First-principles data

| formula | space group | system | functional | remark | result |
|---|---|---|---|---|---|
| ScGa₇N₈ | Cm | V_Sc | r2SCAN with HSE06 band edges | - | emission FWHM at 300 K for hole capture in charge state -1 0.36 eV |
| triclinic CaGe₂O₅ | - | Ge_Ca | r2SCAN with HSE06 band edges | further charges may be stable | PL FWHM (300 K, electron capture, initial charge +2) 0.76 eV |
| hafnium pyrovanadate | Pa-3 | Cl_O, site 24d at 0.06 0.7 0.41 | r2SCAN with HSE06 band edges | further charges may be stable | emission FWHM at 300 K for hole capture in charge state 0 0.69 eV |
| wolframite-type gallium tantalate | P2/c | Hᵢ | DFT-HSE06 | further charges may be stable | emission FWHM at 300 K for hole capture in charge state 0 0.71 eV |
| LaAgOTe | P4/nmm | V_O | r2SCAN with HSE06 band edges | further charges may be stable | emission FWHM at 300 K for hole capture in charge state 0 0.29 eV |
| Sr₂YAlTe₅ | Cmc2₁ | Li_Sr, site 4a at 0 0.12 0.36 | r2SCAN+rVV10 with HSE06 band edges | - | PL FWHM (300 K, electron capture, initial charge 0) 0.37 eV |
| GaAl₇O₁₂ | R-3 | V_Ga | r2SCAN with HSE06 band edges | - | PL FWHM (300 K, electron capture, initial charge -2) 0.85 eV |
| LiCaYBr₆ | P-31c | Li_Ca | r2SCAN+rVV10 with HSE06 band edges | further charges may be stable | PL FWHM (300 K, electron capture, initial charge 0) 0.60 eV |
| TmOI | P4/nmm | I vacancy | r2SCAN+rVV10 with HSE06 band edges | - | emission FWHM at 300 K for hole capture in charge state 0 0.48 eV |
| tetragonal Cu2MgSiTe4 | I-42m | Ho-on-Cu substitution | r2SCAN+rVV10 with HSE06 band edges | further charges may be stable | emission FWHM at 300 K for hole capture in charge state 0 0.31 eV |
| Zn₂GeSiN₄ | P2₁ | V_Ge | r2SCAN with HSE06 band edges | - | PL FWHM (300 K, electron capture, initial charge +1) 0.61 eV |
| BaNiO₂ | Cmcm | Cl_O | r2SCAN with HSE06 band edges | - | PL FWHM (300 K, electron capture, initial charge +1) 0.54 eV |